DFT results

Calculations on a Ga atom (bonded to 4 O; 3.89 Å from the defect) at an O vacancy holding one H (charge +1; as H on metal; the missing O was bonded to 1 In and 2 Ga; nearest metals Ga at 1.7 Å, In at 2.2 Å, Ga at 2.5 Å, Zn at 3.0 Å and Ga at 3.5 Å) in underdense amorphous InGaZnO4 of density 5.53 g/cm³ with DFT (r2SCAN) (remark: not checked against measurements; a learned potential made the glass; without the cell's charged background, about 0.2 eV higher per unit of positive charge; with the core hole its sign may differ) yield an initial-state gallium 1s core-electron binding energy minus its mean value in the film without defects of 0.27 eV and a Ga 1s binding energy shift in the initial-state approximation, relative to the same atom without the defect of 0.01 eV.